CoPtNi2Cu2 (P3m1, no. 156), (1+1) SL by PET-OMat-S (machine-learned potential) → GH 77.74 GPa, polycrystalline Young's modulus (Hill) 204.6 GPa, C11 330.5 GPa, C12 133.3 GPa, C13 109.2 GPa, C33 305.5 GPa
Co2Ni2SiGe3 (Pm, no. 6), (1+1) SL by MACE-MPA-0 (machine-learned potential) → GH 67.23 GPa, polycrystalline Young's modulus (Hill) 175.8 GPa, maximum zone-centre phonon frequency ω_max of the modelled cell 329.3 1/cm, polycrystalline Poisson's ratio ν (Hill average) 0.307, aggregate compressional wave velocity VP 5.619 km/s, transverse acoustic velocity vT in polycrystalline form 2.962 km/s
Co2AgCuSn4 (P2/m, no. 10) by PET-OMat-S (machine-learned potential) → GH 33.09 GPa, polycrystalline Young's modulus (Hill) 87.87 GPa, maximum zone-centre phonon frequency ω_max of the modelled cell 239.1 1/cm
MgSeO (R3m, no. 160) by MACE-MPA-0 (machine-learned potential) → GH 20.07 GPa, polycrystalline Young's modulus (Hill) 56.05 GPa, C11 137.6 GPa, C12 107.6 GPa, C13 44.63 GPa, C33 149.9 GPa